1. gallium zinc oxide (amorphous, 1 Ga per 1 Zn), O atom (neighbours Ga at 1.83 Å (which has 3 O), Ga at 1.90 Å (4 O), Zn at 2.14 Å (5 O); 2.95 Å from the defect) at an O vacancy (charge +1; the missing O was bonded to 2 Ga and 1 Zn; nearest metals Ga at 1.9 Å, Zn at 1.9 Å, Ga at 2.5 Å, Zn at 3.0 Å and Ga at 3.4 Å): r2SCAN meta-GGA (remark: not checked against measurements; a learned potential made the glass; this form is never the stable one in HSE06) isotropic ¹⁷O hyperfine constant a_iso -36.6 MHz, principal ¹⁷O hyperfine coupling constant of smallest magnitude -22.2 MHz, ¹⁷O HFC tensor principal value of intermediate magnitude -22.7 MHz, largest-magnitude ¹⁷O A-tensor principal component -64.8 MHz
2. diamond cubic Si, W_i, neutral defects at 1e20 cm⁻³: HSE06 (partly with r²SCAN force constants) + T-matrix and Boltzmann transport (remark: the same calculation in r2SCAN missed its lab check; from a small supercell, whose images affect the defect strongly) kL (T = 200 K) 64.6 W m⁻¹ K⁻¹, kL (T = 400 K) 40.6 W m⁻¹ K⁻¹, kL (T = 600 K) 31.0 W m⁻¹ K⁻¹
3. iridium oxide IrO2 (space group P42/mnm), F_i migration: r²SCAN+rVV10 on rescaled r²SCAN geometries (remark: not checked against measurements) migration barrier for 3D diffusion without ZPE correction 2.31 eV, ZPE-corrected 3D migration barrier (ZPE from r2SCAN) 2.30 eV
4. a-Si2N2O, reaction Si-N + HF → Si-F + H-N of one molecule with one Si-N bond, for one 1.63 Å Si–N bond selected for low transition-state energy, attacked Si coordinated by 3 N and 1 O, leaving N by 2 Si, Si–N–Si angle 126°: PBE0-D3(BJ) on r²SCAN+rVV10 geometries (remark: a learned potential made the glass) calculated Eg(Γ) before the molecule arrives 4.96 eV
5. SiMe3Cl adsorbed on amorphous SiO2 with 4.1 OH per nm², molecular adsorption, coverage 0.69 nm⁻²: r²SCAN+rVV10 (remark: one small patch, and a learned potential made the glass; the surface is metastable, as it has a lower form) deformation energy of the substrate 0.16 eV, adsorbate strain energy (distortion/interaction analysis) 0.05 eV, ΔE_int of the deformed adsorbate and slab -1.04 eV, nonlocal vdW term of the adsorption energy -0.41 eV
6. C54 TiSi2(001) / 4 atomic planes of W2N (fcc metal with ordered N in half of its octahedral holes)(001) / C54 TiSi2(001) junction, layers given bottom to top with 7, 8 and 7 surface cells, strained no more than 2.5%, close-packed directions each rotated from the preceding crystal's by 14° then 14°, cell chosen with a < b < c: r2SCAN meta-GGA (remark: this method missed its lab check; an idealized interface; a layer is distorted or partly rebuilt; it has moments that may be an artifact) work of adhesion between W2N and upper TiSi2 3.63 J m⁻²
7. Heusler Cu2HfAl: r2SCAN meta-GGA (remark: not checked against measurements) Sharvin conductance per unit area through the (001) plane 0.589 ×10¹⁵ S/m², Sharvin conductance per unit area through the (110) plane 0.629 ×10¹⁵ S/m², Sharvin conductance per unit area through the (111) plane 0.672 ×10¹⁵ S/m², mean ballistic G/A, averaged over all planes 0.634 ×10¹⁵ S/m²
8. reaction CH3* + O* → CH2* + OH* on the Pt(111) surface: harmonic transition-state theory on rev-vdW-DF2 (remark: this method missed its lab check on barriers) common logarithm of the rate constant of the forward reaction in s⁻¹ per site, at 200 °C and unit coverages -2.0, common logarithm of the rate constant of the forward reaction in s⁻¹ per site, at 300 °C and unit coverages 0.5, common logarithm of the rate constant of the forward reaction in s⁻¹ per site, at 400 °C and unit coverages 2.2, log10 of the reverse rate constant in s⁻¹ at 300 °C, per site at unit coverages 2.4
9. aqueous ligand exchange [ZrF2(H2O)6]²⁺ + F⁻ → [ZrF3(H2O)5]⁺ + H2O: LC-ωPBE-D3(BJ)/SMD//B3LYP-D4 with no outer waters (remark: the same calculation in ωB97M-V/SMD missed its lab check; the method's mean absolute error on like measurements is 8.8 log units) log K for binding at 25 °C 20.7
10. CH3NH2* → CH3* + NH2* on Co/Si-terminated CoSi(100): optB88-vdW//rev-vdW-DF2 (remark: the same calculation in rev-vdW-DF2 missed its lab check; only an estimate, as no saddle converged) forward activation barrier from the adsorbed reactant 1.82 eV, saddle-point energy with respect to the gaseous reactant 0.37 eV
11. bcc V, single-crystalline, (110) top surface, in-plane current with I ⟂ [1-11], specularity parameter p = 0 at all surfaces: r²SCAN + a Boltzmann size-effect model (remark: the mean free path is too short for Boltzmann transport to be reliable) ρ_film (5 nm, 295 K) 32.8 μΩ-cm, ρ_film (10 nm, 295 K) 31.1 μΩ-cm, ρ_film (20 nm, 295 K) 30.2 μΩ-cm
12. polar orthorhombic (Pca21) Hf0.5Zr0.5O2 with Sc on 12.5% of the cation sites and compensating vacancies on 3.12% of the O sites, (111) film at +2% biaxial strain, one quasi-random Hf14Zr14Sc4O62 cell, single domain, axis 1 the long one and 3 along the polarization as counted from fluorite: DFT (PBEsol) (remark: not checked against measurements; the polar phase is strongly distorted; functionals disagree widely) out-of-plane d33,f of a substrate-clamped film 8.03 pm/V
13. the gas-phase ion-pair formation e⁻ + SO2H2 → HSO2⁺ (rearranged) + H⁻ + e⁻: B2GP-PLYP-D3(BJ)//ωB97X-D3(BJ) (remark: not checked against measurements) reaction threshold energy from thermochemistry at 0 K 10.29 eV
14. a free-standing (100) film of 6 cation layers cut from cubic (fluorite, Fm-3m) CeO2, with 1 NH3 taken up on each face per 29 Å² cell: HSE06 on r²SCAN+rVV10 geometries (remark: this method missed its lab check; sensitive to the arrangement of H; the k-mesh can miss a band edge) mean bulk-based ionization potential (IP) of the top and bottom surfaces 7.13 eV
15. gas-phase reaction [InH2(vinyl)]2 → 2 InH2(vinyl): PBE0-D3(BJ) (remark: not checked against measurements) dissociation enthalpy at 298 K 90.2 kJ/mol, entropy change of the reaction at 298 K and 1 bar 178 J/(mol K)
16. low-density a-InGaZnO4 model with ρ = 4.75 g·cm⁻³, O atom (bonded to 1 In, 1 Ga and 1 Zn at 1.78 to 2.16 Å), undefected host, quenched structure no. 8: HSE06 on r²SCAN geometries (remark: such values missed their lab check; a learned potential made the glass) ¹⁷O C_Q 4.92 MHz
17. monoclinic (P21/c) Hf0.5Zr0.5O2 with Al on 6.25% of the cation sites and compensating vacancies on 1.56% of the O sites, clamped to the polar phase's (111) plane at +3% biaxial strain, in its own lowest orientation, one quasi-random Hf15Zr15Al2O63 cell: DFT (PBEsol) (remark: not checked against measurements) direction-averaged clamped-strain static permittivity 22.3, out-of-plane static permittivity at fixed strain, long axis about 55° and twofold axis about 55° from the film normal, with the normal inside the obtuse monoclinic angle 19.8, ⟨ε∞⟩ 5.14, lowest eigenvalue of the clamped static dielectric tensor 17.6, median principal value of the static relative permittivity tensor, constant strain 21.5, ε_max^S (static, largest principal value) 27.7
18. an adatom of H on free-standing monolayer SnO: r²SCAN+rVV10 (remark: not checked against measurements) binding energy of the free neutral atom to the sheet (positive if bound) 1.06 eV
19. the gas-phase ion-pair formation e⁻ + CFBr → CBr⁺ + F⁻ + e⁻: ωB97M-V//ωB97X-D3(BJ) (remark: not checked against measurements) reaction threshold energy from thermochemistry at 0 K 10.42 eV
20. fluorine-terminated TiN(111) with fluorine on every site that the next nitrogen layer would occupy, (dimethylamino)trimethylsilane adsorbed, 0.93 nm² supercell: optB88-vdW//r²SCAN+rVV10 (remark: not checked against measurements) adsorption energy of the intact molecule, negative when bound -0.65 eV
21. gaseous HCO, name: formyl radical: ωB97M-V//ωB97X-D3(BJ) energy change of the cation on relaxation from the neutral geometry -1.35 eV
22. (benzene)(1,3-cyclohexadiene)ruthenium adsorbed on 4H-SiC(0001), with one OH on each top Si atom, molecular adsorption, coverage 1.02 nm⁻²: r²SCAN+rVV10 (remark: an idealized termination) d_min(H_ads···O_surf), nonbonded 2.43 Å, largest-magnitude change in Ru-C bond length on adsorption (signed) -0.027 Å, largest C-C bond length change upon adsorption -0.012 Å
23. zinc blende GaAs (space group F-43m), N_i, charge 0, spin 1/2, about C2v symmetry, nucleus: As with 4 Ga at 2.47 to 2.56 Å, 3.88 Å from the atom with the most spin, mean of 2 alike: PBEsol on HSE06 geometries (remark: the isotropic part lacks core polarization; in a test radical the isotropic part was over 25% off the all-electron value) isotropic part of the ⁷⁵As hyperfine interaction 36.4 MHz, ⁷⁵As anisotropic hyperfine constant b (A∥ = a + 2b) 2.02 MHz
24. hydroxylated anatase TiO2(001), with 4.7 terminal OH per nm², surface Ti atom (bonded to 5 O, and to O of the adsorbate; 1.5 Å below the adsorbate-free surface's top heavy atom) beside the adsorbed product of the step O-Ti(OiPr)3* + H2O → O-Ti(OH)(OiPr)2* + iPrOH (earlier: Ti(OiPr)4 binds at O-H and loses OiPr as iPrOH), coverage 0.78 per nm²: PBEsol ΔSCF on r²SCAN+rVV10 geometries (remark: its lab check passed, but had no case like this; the real surface's full reconstruction is left out; the product may have lower forms; less sure for a transition metal in a compound) binding energy offset of the titanium 2p3/2 photoemission peak from the substrate's own peak -0.21 eV